Computed values

According to HSE06, ZrTiNb$_4$Cd$_2$ (space group P$\bar{4}$m2, no. 115) (SL with (m, n) = (1, 1)) has a formation energy from the elements of 0.15 eV/atom.

According to rev-vdW-DF2, NbMoSe4 (space group R3m) (4 + 4 superlattice) has a formation energy from the elements of -0.77 eV/atom.

According to MS1, CsAuS$_2$ (space group P4/mbm, no. 127) (remark: doubtful: it includes the strain energy of another functional's geometry) has a formation energy from the elements of -0.67 eV/atom.

At the rev-vdW-DF2 level, Hf2I5Br (space group Amm2) shows a formation energy from the elements of -1.26 eV/atom.

At the SCAN level, ordered CdSe$_{0.25}$Te$_{0.75}$ (space group P3m1, no. 156) (remark: doubtful: it includes the strain energy of another functional's geometry) shows a formation energy from the elements of -0.52 eV/atom.

At the AM05 level, CoNiIr4Si4 (space group P-3m1) (2 + 2 superlattice) shows a formation energy from the elements of -0.63 eV/atom.

According to PET-OMAD-S (machine-learned potential), BiInAsP (space group P3m1, no. 156) (SL with (m, n) = (3, 3)) has a formation energy from the elements of 0.07 eV/atom.

According to AM05, Ag8InSbBi2 (space group P-4m2) (2 + 2 superlattice) (remark: doubtful: it includes the strain energy of another functional's geometry) has a formation energy from the elements of 0.06 eV/atom.

According to PBEsol, CaCuSb (space group F-43m) has a formation energy from the elements of -0.63 eV/atom.

At the rVV10 level, CuScS$_2$ (space group I$\bar{4}$2d, no. 122) shows a formation energy from the elements of -1.29 eV/atom.

According to r²SCAN, SrCaAu$_2$Bi$_2$ (space group P3m1, no. 156) (SL with (m, n) = (2, 2)) has a formation energy from the elements of -0.80 eV/atom.

According to SevenNet-l3i5 (machine-learned potential), TaNi$_2$ (space group I4/mmm, no. 139) has a formation energy from the elements of -0.35 eV/atom.